Computed values

We ran PBEsol on a neutral Pt(In) center in Pt9In2Bi in P4/mmm, tetragonal (24-atom supercell, referenced to the pure elements) and found that its defect formation energy is 2.2 eV.

We ran PET-OMAD-S (machine-learned potential) on a neutral Ga(i) center in ScCu3Ga2 in P6_3/mmc, hexagonal (36-atom supercell, referenced to the pure elements) and found that its defect formation energy is 1.3 eV.

When Fe8Co2Si in C2/m, monoclinic is calculated with PBEsol, the longitudinal acoustic velocity (polycrystalline average) is 6.506 km s⁻¹, the polycrystalline transverse sound velocity is 3.514 km s⁻¹ and the θD from elastic constants is 527.5 K.

We ran r²SCAN on Ag3PTe4 in Pmn2_1, orthorhombic and found that its volume is 30 Å³ per atom.

We ran r²SCAN on RuSnSe in P2_1/c, monoclinic and found that its minimum interatomic distance is 2.411 Å.

We ran rMS-RPBEl on a (100)-oriented NbMoO4 surface in I-4m2, tetragonal (d_slab = 7.9 Å) and found that its electronic density of states near the Fermi level (within about 0.2 eV) is 0.226 states/eV per atom.

We ran HSE06 on Mg4In3 in P6_3/m, hexagonal and found that its bulk modulus B is 41 GPa.

When Mg2VO4 in Fd-3m, cubic is calculated with LDA, the electronic density of states near the Fermi level (within about 0.4 eV) is 0.378 states/eV per atom, the spin polarisation in the vicinity of the Fermi level is 97.44 % and the maximum site-projected spin moment is 0.923 Bohr magnetons.

We ran GAM on CdNiC2O6 in R-3 and found that its maximum site-projected spin moment is 1.573 Bohr magnetons.

When ScMnGe in Pnma, orthorhombic is calculated with HISS (remark: not the ground state), the net spin moment is 1.3 Bohr magnetons per atom.

When a (010)-oriented Zr2ZnSi surface in Amm2, orthorhombic (d_slab = 3.8 Å) is calculated with r2SCAN+D3(BJ), the surface energy is 2.4 J/m².

When NiPdSi2 in P4mm, tetragonal is calculated with LDA, the calculated band gap is 0.0 eV.

When a neutral O(i) center in LiCa2TcH6 in Fm-3m, cubic (40-atom supercell, referenced to the pure elements) is calculated with PBEsol, the defect formation energy is -3.3 eV.

When the (001) surface of Mn2Pd3 in I4/mmm (15.5 Å film) is calculated with PBEsol+SOC (remark: not the ground state), the calculated band gap is 0.0 eV.

When an atomically thin sheet of Nb3ReSe8 in Cm, monoclinic (1-layer) is calculated with HSE06+D3(BJ), the IP is 5.7 eV.

We ran r²SCAN on Mg4Zn2CoNiF16 in P-1, triclinic and found that its volume is 11 Å³ per atom.

We ran PBEsol on a Si(N) center (next to 3 In and 1 Sc) in Sc2In3AlN6 in P31m, trigonal (1/18 substitution) and found that its substitutional energy is 4.3 eV.

When Ba3FeTaNbO9 in P3m1, trigonal is calculated with HSE06, the net spin moment is 0.3 Bohr magnetons per atom.

When a (110)-oriented Ca3Pd2Au surface in P4/mmm, tetragonal (d_slab = 9.9 Å) is calculated with LDA (remark: doubtful: it includes the strain energy of another functional's geometry), the surface energy is 0.8 J/m².

We ran PET-MAD-S 1.6 (machine-learned potential) on a Hf(In) center in A15 Nb3In (1/8 substitution) and found that its substitutional energy is 0.4 eV.

We ran LDA on a (100)-oriented MgNi6In5 surface in C2/m, monoclinic (d_slab = 19.6 Å) and found that its calculated band gap is 0.0 eV.

We ran HSE06 on KSrRhH6 in F-43m, cubic and found that its calculated Eg^dir is 4.495 eV and its direction-averaged hole mass mh (harmonic mean) is 2.075 m0.

We ran HSE06 on a Sr(La) center (13-fold site) in Mg3La4Y in P4/mmm, tetragonal (1/16 substitution) (remark: doubtful: it includes the strain energy of another functional's geometry) and found that its substitutional energy is 0.5 eV.

When a Cd(Cu) center in Cu2ZnI4 in I-42m, tetragonal (1/10 substitution) is calculated with PBEsol, the substitutional energy is 0.8 eV.